Simulation summary

## shorted parallel-plate capacitor made of (0001)-oriented WZ AlN and (111)-oriented, titanium-terminated TiN electrodes, 8 cation planes thick, rock-salt TiN strained to fit the film, abrupt single-domain model, with 1/3 N removed for each outermost cation at its top interface, polarized toward the top interface, planes counted from the interface that the polarization points away from
r²SCAN+rVV10 results
remark: not checked against measurements
out-of-plane polar cation-anion offset in cation plane 1: 0.58 Å
out-of-plane polar cation-anion offset in cation plane 2: 0.58 Å
out-of-plane polar cation-anion offset in cation plane 3: 0.59 Å
out-of-plane polar cation-anion offset in cation plane 4: 0.59 Å
out-of-plane polar cation-anion offset in cation plane 5: 0.59 Å
out-of-plane polar cation-anion offset in cation plane 6: 0.59 Å

## reaction Mo(C6H6)2* + O* → Mo(C6H6)* + cyclo[CH(O)CHCHCHCHCH]* on Mo(111)
rev-vdW-DF2 results
remark: this method missed its lab check; the path may rise further; only an estimate, as no saddle converged
activation barrier from the separately adsorbed reactants: 0.81 eV

## vanadium on Mo's site in free-standing monolayer MoSi2N4
rev-vdW-DF2 results
remark: such values missed their lab check
transition level above valence band (0/-1): 0.49 eV
transition level below conduction band (0/-1): 1.28 eV
transition level relative to the vacuum level (0/-1): -5.09 eV

## V_O near the a-Y$_{2}$O$_{3}$/a-SiO$_{2}$ interface, 1.3 Å into the amorphous Y2O3 from interface 1, total charge 0, reaction: among the atoms of the O vacancy + H2, a step that breaks Y-O, Y-H, Y-O and Y-H and forms Y-H, Y-O, Y-H and Y-H
HISS results
remark: one path at one site in one model; a more direct path may be much lower; an end point may not be fully relaxed; more than one step, with one saddle converged; not checked against measurements
forward barrier: 1.53 eV

## reaction SiH$_{2}$I$_{2}$* → SiHI$_{2}$* + H* on Si-terminated Mo$_{3}$Si(110) precovered with 3.0 CO per nm², lateral cell area: 1.35 nm²
harmonic transition-state theory on rev-vdW-DF2 results
remark: this method missed its lab check on clean surfaces' barriers
log10 of the backward rate constant in s⁻¹ (300 °C, per site at unit coverages): 9.5
log10 of the reaction probability per collision from the gas (300 °C, if the layer doesn't block it): 0.0

## the aqueous cleavage of the In-O bond of In(OH)2(H2O)-OIn(OH)2(H2O) (a cluster model of In2O3) by NH2OH (by its O), 3 further explicit waters, etchant at 1 mol/L, a path on which the metal first binds the new group
LC-ωPBE-D3(BJ)/SMD//B3LYP-D4 results
remark: this method missed its lab check; the metal has fewer neighbors than in many solids, so may react far more easily than its film; the metal may hold too few waters; ωB97M-V's barriers on metals are below measured ones; forms with a further bridge, which can be much lower, were left out
Gibbs energy barrier at 25 °C (largest rise from the reactants or any minimum reached first): 49.7 kJ/mol

## pristine β-Si$_{3}$N$_{4}$(0001), surface N atom (bonded to 3 Si; 0.4 Å below the adsorbate-free surface's top heavy atom) beside reacted CHF3 (split into CHF (on N) and 2 × F (on Si)), adsorbed at an areal density of 0.67/nm²
r²SCAN ΔSCF on r²SCAN+rVV10 geometries results
remark: its lab check passed, but had no case like this; the surface is metastable, as it has a lower form; other products may be lower
core-level N 1s binding energy (from the vacuum level of the adsorbate-free surface, calibrated to one measured line): 403.37 eV
core-level N 1s binding-energy shift (relative to the substrate's own line): 0.73 eV
initial-state part of the N 1s shift (relative to the substrate's own line): 1.10 eV
final-state (screening) part of the N 1s shift (relative to the substrate's own line): -0.37 eV

## Ir in Fm$\bar{3}$m, no. 225, tantalum atoms randomly occupying iridium lattice sites, N$_{defects}$/N$_{sites}$ = 5.8/100
PBEsol results
shortest distance from Ta to the nearest Ta: 2.88 Å
shortest distance from Ta to the nearest Ir: 2.61 Å
shortest distance from Ir to the nearest Ir: 2.64 Å

## amorphous indium gallium oxide with an atomic In:Ga ratio of 1:1, Ga atom (bonded to 4 O at 1.85 to 1.89 Å) (the lower in coupling of 2 such), non-defective cell, melt-quench realization 5
HSE06 on r²SCAN geometries results
remark: such values missed their lab check; a learned potential made the glass
quadrupole coupling C_Q of ⁷¹Ga: -10.3 MHz

## H_i in a-In$_{2}$O$_{3}$, 180-atom supercell, sample 7
HISS + transition-state theory with r²SCAN prefactors results
remark: a learned potential made the glass; the activation energy is too high, to judge by measurements
log10 of the diffusivity's Arrhenius prefactor in cm²/s (charge +1, 100 to 400 °C): -2.2

## fluorine-terminated diamond(100) (2×1), a single F on every dimer atom, etch step F(g) → F (on the site's own C), with the surface's C-C parted (the first reaction of F• near the C-C back bond of (*C)2(*CF)CF), A = 1.01 nm² per surface cell
transition-state theory on rev-vdW-DF2//r²SCAN+rVV10 results
remark: r2SCAN+rVV10 missed its lab check on barriers; another bond may react more easily; semilocal DFT tends to lower or remove radicals' barriers
log10 of the rate of crossing the barrier in s⁻¹ (from the gas at 1 Torr, per free site, 25 °C): -30.3
log10 of the rate of crossing the barrier in s⁻¹ (from the gas at 1 Torr, per free site, 250 °C): -15.7
log10 of the rate of crossing the barrier in s⁻¹ (from the gas at 1 Torr, per free site, 600 °C): -7.9
log10 of the rate constant of crossing the barrier in s⁻¹ (from the adsorbed state, 25 °C): -25.2
log10 of the rate constant of crossing the barrier in s⁻¹ (from the adsorbed state, 250 °C): -9.6

## gaseous WF5(NHMe), name: pentafluoro(methylamido)tungsten
G0W0@ωB97X-D3(BJ)//ωB97X-D3(BJ) results
remark: not checked against measurements
binding energy of occupied level 19 (counted from the highest, with levels of like energy grouped): 36.7 eV
binding energy of occupied level 20 (counted from the highest, with levels of like energy grouped): 37.6 eV

## α-AlF$_{3}$(11$\bar{2}$0) surface, ligand transfer F* + Si(CH3)4 → CH3* + SiF(CH3)3, which hands CH3 to a top Al atom (originally bonded to 5 F), A = 1.39 nm² per surface cell
RPBE//r²SCAN+rVV10 results
remark: r2SCAN+rVV10 missed its lab check on barriers; a more strongly bound state lies off this path
overall barrier (largest rise from any state to a later one, desorption included): 1.64 eV

## gaseous GaMe3, name: trimethylgallium (TMGa)
G0W0@ωB97X-D3(BJ)//ωB97X-D3(BJ) results
remark: not checked against measurements
binding energy of occupied level 2 (counted from the highest, with levels of like energy grouped): 13.6 eV
binding energy of occupied level 3 (counted from the highest, with levels of like energy grouped): 13.9 eV
binding energy of occupied level 4 (counted from the highest, with levels of like energy grouped): 21.6 eV
binding energy of occupied level 5 (counted from the highest, with levels of like energy grouped): 22.1 eV
binding energy of occupied level 6 (counted from the highest, with levels of like energy grouped): 25.4 eV

## SiO$_{2}$/Si$_{0.75}$Ge$_{0.25}$(001) interface with the Si$_{0.75}$Ge$_{0.25}$ strained to Si, Si dangling bond (backed by two Si and one Ge, a centre of the Pb family) near the interface, 0.9 Å into the Si0.75Ge0.25 from interface 1, total charge 0, reaction: Si-F + H2O → Si-OH + HF
r²SCAN + harmonic transition-state theory results
remark: one path at one site in one model; the reactants have a lower arrangement; only H's modes are counted, with one too many at the saddle; no tunnelling; not checked against measurements
kinetic isotope effect on the forward rate, hydrogen over deuterium (at 125 °C): 2.3
kinetic isotope effect on the forward rate, hydrogen over deuterium (at 400 °C): 1.6

## amorphous indium zinc oxide with an atomic In:Zn ratio of 1:3, In atom (neighbours O at 2.05, 2.17, 2.19, 2.27 and 2.29 Å; nearest metal Zn at 2.96 Å; 3.04 Å from the defect) at interstitial H (charge +1; as a hydroxyl; nearest metals Zn at 2.3 Å, Zn at 2.5 Å, In at 2.8 Å, In at 2.8 Å and In at 3.0 Å)
LAK on r²SCAN geometries results
remark: such values missed their lab check, which had only other elements; a learned potential made the glass; includes a lasting rearrangement of the glass; the sign means little, as η is near 1
quadrupole coupling C_Q of ¹¹⁵In: 188 MHz
field-gradient asymmetry η: 1

## H loss from SiH$_{3}$N(CH$_{3}$)$_{2}$* to form SiH$_{2}$N(CH$_{3}$)$_{2}$* and H* on the Si-terminated (111) facet of C54-type TiSi$_{2}$ already bearing 13.2 F adatoms per nm², lateral cell area: 1.36 nm²
optB88-vdW//rev-vdW-DF2 results
remark: the same calculation in rev-vdW-DF2 missed its lab check on clean surfaces' barriers; the surface itself rearranges; the layer rearranges into a lower form than its reference; it may split as it lands; the layer has a lower arrangement that the search missed; the barrier may be too high, as the path starts above the reactants' lowest state; counts from the reactant's rearranged layer; the top may be too high, as its layer is in a higher form than the reactant's; the search may have missed a lower arrangement of the layer; may include a further rebuilding of the surface; the layer is metastable
activation barrier from the adsorbed reactant: 1.44 eV

## α-quartz SiO$_{2}$, Va$_\text{O}$-Al$_\text{Si}$ associate, total magnetic moment 1 μB for q = 0 and 0 μB for q = -1
r²SCAN + one-dimensional multiphonon theory with HSE06 coupling results
remark: one charge is never the lowest (negative U); other routes probably dominate; depends on where the coupling is taken; such values missed their lab check badly, and real capture can be far faster
direct multiphonon capture cross-section at 300 K (hole capture at charge -1): 6.8e-16 cm²

## reaction SiHCl$_{3}$* → SiCl$_{3}$* + H* on Si-terminated NiSi$_{2}$(111) precovered with 5.2 CH$_{2}$CHCH$_{2}$ per nm², lateral cell area: 1.15 nm²
rev-vdW-DF2 results
remark: this method missed its lab check on clean surfaces' barriers; the layer has a lower arrangement that the search missed; the surface itself rearranges; the search may have missed a lower arrangement of the layer; no saddle was found on the path
energy of the proposed path's top relative to the gas-phase reactant: 0.51 eV

## hexagonal La$_{2}$O$_{3}$, point defect Cr$_\text{La}$, charge 0, spin 3/2, about Cs symmetry, nucleus: O with 1 Cr at 1.94 Å and 3 La at 2.47 to 2.54 Å, 1.94 Å from the atom with the most spin
DD-PBE0 on HSE06 geometries results
isotropic ¹⁷O hyperfine coupling a: -6.72 MHz
axial ¹⁷O hyperfine coupling b (A∥ = a + 2b): 2.42 MHz
quadrupole coupling eQVzz/h of ¹⁷O: 1.02 MHz
net spin on the atom (in its Voronoi cell): 0.041 electrons

## amorphous gallium zinc oxide with an atomic Ga:Zn ratio of 2:1, Ga atom (bonded to 4 O at 1.83 to 1.87 Å) (the 2nd highest in coupling of 3 such), non-defective cell, melt-quench realization 6
r²SCAN results
remark: such values missed their lab check; a learned potential made the glass
quadrupole coupling C_Q of ⁷¹Ga: -11.4 MHz
field-gradient asymmetry η: 0.64

## diamond-cubic Ge, S$_\text{Ge}$-Ga$_\text{Ge}$ associate, at the measured lattice, charge 0, spin 1/2, about C3v symmetry, nucleus: Ge with 4 Ge at 2.45 to 2.46 Å, 3.94 Å from the atom with the most spin, mean of 6 alike
HSE06 results
remark: the cell is far too small for this state; sensitive to the k-mesh
net spin on the atom (in its Voronoi cell): 0.016 electrons
net s spin on the atom (in its PAW sphere): 0.005 electrons
net p spin on the atom (in its PAW sphere): 0.003 electrons
net d spin on the atom (in its PAW sphere): 0.001 electrons

## amorphous indium gallium oxide with an atomic In:Ga ratio of 3:1, O atom (bonded to 3 In and 1 Ga; 2.69 Å from the defect) at an O vacancy holding two H (charge +2; as one H on metal and a hydroxyl; the missing O was bonded to 3 In and 1 Ga; nearest metals In at 2.1 Å, Ga at 2.2 Å, In at 2.2 Å, In at 2.5 Å and In at 3.4 Å)
LAK on r²SCAN geometries results
remark: such values missed their lab check; a learned potential made the glass
quadrupole coupling C_Q of ¹⁷O: 1.71 MHz

## amorphous-phase InGaZnO$_{4}$, Ga atom (bonded to 4 O; 3.95 Å from the defect) at an O vacancy with one H 2.7 Å away (charge -1; as H on metal; the missing O was bonded to 1 In and 2 Zn; the metals nearest to the vacant site are Zn at 1.2 Å, Zn at 1.8 Å, In at 2.3 Å, Ga at 2.9 Å and Ga at 2.9 Å)
r²SCAN results
remark: such values missed their lab check; a learned potential made the glass; metals trap two of the electrons, and in HSE06 such forms are almost never as stable as charge +1
quadrupole coupling C_Q of ⁷¹Ga: 14.1 MHz
field-gradient asymmetry η: 0.47